At the LAK on r2SCAN geometries level, MgZnO2:Si (space group Pmc2₁) with Si substituting 6.25% of Zn, [Si_Zn] = 1.3×10²¹ cm⁻³ (chemically ordered alloy, periodic neutral impurities, r2SCAN lattice of the undoped host, spin-orbit coupling neglected) (remark: the same calculation in HSE06 missed its lab check) shows an a-axis optical mass m*_opt (undoped host, rigid bands, same electron concentration) of 0.587 m₀, a rigid-band optical effective mass of the undoped host along the b axis at the same electron density of 0.606 m₀ and a m*_opt ∥ c (undoped host, rigid bands, same n) of 0.596 m₀.